First-principles data

| Formula | Symmetry | Functional | Remark | Highest-frequency Γ mode without LO–TO splitting [cm-1] |
|---|---|---|---|---|
| ordered Cd0.75Hg0.25S0.5Te0.5 | P3m1 | Stillinger-Weber (force field) | without LO-TO splitting | 349 |
| ordered Sr0.5Ca0.5Ga | Amm2 | PET-OMat-S (machine-learned potential) | without LO-TO splitting | 178 |